Simulation summary

We ran LDA on a 2D slab of BiSbI6 (uniaxial strain of +2% parallel to the shortest primitive vector, no Poisson relaxation) (remark: doubtful) and found that its orientationally averaged effective hole mass (harmonic average) is 1.525 m0. We ran PBEsol on AlBNAs in R3m (-2.25% biaxial strain parallel to (10-10), zero out-of-plane strain) and found that its frequency of the lowest Γ-point optical mode (negative values denote imaginary frequencies) is 141.5 cm-1. When W2SeTe3 in P-6m2 (P3m1 order with 0% unlike pairs) is calculated with rev-vdW-DF2, the orientationally averaged effective hole mass (harmonic average) is 0.602 m0 and the relative energy taking the P3m1 atomic ordering with 7% unlike-species pairs as zero is 1.801 meV atom⁻¹. When InGaAl6N8 in Pm is calculated with PET-MAD-S 1.6 (machine-learned potential) (remark: without LO-TO splitting), the top zone-centre optical mode is 833 cm-1.